Simulation summary

Compound	Symmetry	System	Functional	E_vac − EF [eV]
AgAl	R-3m	(11-20) surface, 8.8 Å film	WC	4.28
B33 ZrNi (001)	Cmcm, orthorhombic	6.1 Å film	r²SCAN	3.85
orthorhombic TiTaCoAl3 (010)	Amm2, orthorhombic	3.7 Å film	r²SCAN	3.55
V	-	(110)-oriented film, about 11 Å thick	GGA-PBE	4.77